Relaxed structures from a DFT study of the gas-phase abstraction Ir(EtCp)(CO)2 + O → Ir(cyclo[C(CHCH3)CHCHCHCH])(CO)2 + OH

They can include metastable forms and fragments. Learned potentials proposed many of the starting structures.

The products' complex (9 C, 9 H, 1 Ir and 3 O atoms, triplet), relaxed in ωB97X-D3(BJ):
22
pbc="F F F"
Ir -0.378 -0.666 -1.108
C 0.033 2.272 1.806
H -0.618 2.956 2.368
H 0.075 2.594 0.748
H 1.059 2.371 2.208
C -0.45 0.863 1.875
H -0.195 1.74 -2.344
H -1.377 0.618 2.403
C 0.199 -0.175 1.147
C 1.434 -0.067 0.427
H 1.986 0.854 0.257
C 1.624 -1.29 -0.288
H 2.472 -1.52 -0.933
C 0.632 -2.246 0.154
H 0.58 -3.298 -0.123
C -0.275 -1.552 0.987
H -1.151 -1.974 1.479
C -0.262 -1.228 -2.891
O -0.172 -1.615 -3.963
C -2.193 -0.181 -1.291
O -3.3 0.09 -1.368
O 0.276 1.454 -1.551

The reactants' complex (9 C, 9 H, 1 Ir and 3 O atoms, triplet), relaxed in ωB97X-D3(BJ):
22
pbc="F F F"
Ir -0.285 -0.749 -1.196
C 0.6 2.439 1.03
H 0.294 3.409 1.449
H 0.518 2.503 -0.066
H 1.657 2.282 1.298
C -0.295 1.324 1.562
H -1.343 1.545 1.317
H -0.217 1.269 2.663
C 0.032 -0.036 1.016
C 1.256 -0.459 0.404
H 2.141 0.161 0.272
C 1.191 -1.881 0.14
H 1.992 -2.495 -0.269
C -0.111 -2.309 0.468
H -0.506 -3.319 0.359
C -0.847 -1.157 0.952
H -1.877 -1.168 1.306
C 0.576 -0.113 -2.737
O 1.124 0.273 -3.663
C -1.782 -1.257 -2.221
O -2.69 -1.591 -2.827
O -1.427 1.33 -1.256
